DFT results

HSE gives the Pd interstitial (Pd_i) in diamond cubic Si (ground-state configuration in each charge state) a diagonal component of the isotropic elastic dipole tensor, P11 = P22 = P33 (charge state 0, positive for lattice expansion) of 4.9 eV.